Q: What does GFN1-xTB (tight binding) give for Nb2Se3 (space group P21/m, #11) (+3% shear, axes [001] and [010])?
A: The D(E) averaged from about 0.2 eV below to about 0.2 eV above EF is 0.994 states/eV per atom, the strain-induced change in total energy is 1.746 meV per atom and the shearing stress is 1.030 GPa.

Task: estimate the optB88-vdW result for Zr2Co3Ni (space group R-3m, #166) (+1.5% (10-10) biaxial strain, out-of-plane dimension fixed).
Answer: D(E) averaged from about 0.2 eV below to about 0.2 eV above EF 1.296 states/eV per atom

Task: estimate the WC result for CdSe (space group Fm-3m, #225) (-0.75% axial strain in the [001] direction).
Answer: D(E) averaged from about 0.2 eV below to about 0.2 eV above EF 0.327 states/eV per atom and average Fermi velocity 4.087 10⁵ m/s

Q: What does LDA (VWN) give for LuNi2 Laves phase (space group Fd-3m) (on the lattice of PuNi2)?
A: The D(E) averaged from about 0.2 eV below to about 0.2 eV above EF is 0.615 states/eV per atom and the largest atomic spin magnetic moment is 0.000 μB.

Task: estimate the PBEsol result for Zr4InBi (space group Cmmm).
Answer: D(E) averaged from about 0.2 eV below to about 0.2 eV above EF 0.842 states/eV per atom

Task: estimate the r2SCAN result for omega-Ti (-0.5% axial strain in the [0001] direction) (remark: doubtful: the average over energy may be far from the value at the Fermi level itself, and can even change the other way).
Answer: D(E) averaged from about 0.2 eV below to about 0.2 eV above EF 0.837 states/eV per atom

Q: What does HSE12s give for Fe5Pt4Ni (space group P4/mmm) (+1.5% uniaxial strain along [001], other dimensions held)?
A: The D(E) averaged from about 0.2 eV below to about 0.2 eV above EF is 0.403 states/eV per atom, the spin polarisation near the Fermi level is -46.79 % and the largest atomic spin magnetic moment is 3.560 μB.

Q: What does PBEsol give for Mg3Zr4Al (space group P4/mmm, #123)?
A: The D(E) averaged from about 0.2 eV below to about 0.2 eV above EF is 0.785 states/eV per atom, the elastic modulus C11 is 80.60 GPa, the elastic modulus C12 is 83.94 GPa, the elastic modulus C13 is 79.91 GPa, the elastic modulus C33 is 89.93 GPa and the elastic modulus C44 is 64.66 GPa.

Task: estimate the r2SCAN result for NaSr3Pd (space group I4mm, #107).
Answer: D(E) averaged from about 0.2 eV below to about 0.2 eV above EF 0.784 states/eV per atom, GH 8.41 GPa, VRH-averaged elastic modulus E 21.17 GPa, elastic modulus C11 35.78 GPa, elastic modulus C12 10.63 GPa and elastic modulus C13 7.33 GPa

Q: What does LDA give for Y2Mn3OsSi4 (space group P-4m2, #115)?
A: The D(E) averaged from about 0.2 eV below to about 0.2 eV above EF is 0.490 states/eV per atom, the spin polarisation near the Fermi level is -13.30 % and the largest atomic spin magnetic moment is 2.219 μB.

Q: What does vdW-DF-cx give for Co3PtCu (space group R3m, #160) (P = 2.5 GPa)?
A: The D(E) averaged from about 0.2 eV below to about 0.2 eV above EF is 0.951 states/eV per atom, the spin polarisation near the Fermi level is -65.72 % and the largest atomic spin magnetic moment is 1.721 μB.

Q: What does PBEsol+SOC give for Fe3In (space group P63/mmc) (spins up-up-down)?
A: The D(E) averaged from about 0.2 eV below to about 0.2 eV above EF is 1.468 states/eV per atom, the largest atomic spin magnetic moment is 2.295 μB, the maximum on-site orbital magnetic moment (absolute value) is 0.091 μB and the energy referenced to the calculation started from parallel spins is 259.5 meV per Fe atom.

Q: What does PBEsol give for IrMn3Ag2 (space group Pm) (-1% biaxial strain in the (001) plane)?
A: The D(E) averaged from about 0.2 eV below to about 0.2 eV above EF is 0.703 states/eV per atom, the spin polarisation near the Fermi level is -7.23 %, the largest atomic spin magnetic moment is 3.634 μB, the strain-induced change in total energy is 1.508 meV per atom and the mean in-plane normal stress in the tension-positive convention is -1.654 GPa.

Task: estimate the WC result for BaMnNiP2 (space group I-4m2) (+4.5% shear strain between [001] and [100]).
Answer: D(E) averaged from about 0.2 eV below to about 0.2 eV above EF 0.547 states/eV per atom

Task: estimate the HSE06 result for HfPt2Se5Te (space group P3m1, #156) (keeping the VPt2Se5Te lattice).
Answer: D(E) averaged from about 0.2 eV below to about 0.2 eV above EF 0.075 states/eV per atom

Q: What does vdW-DF2 give for BaCa2Ga4 (space group Immm, #71)?
A: The D(E) averaged from about 0.2 eV below to about 0.2 eV above EF is 0.921 states/eV per atom.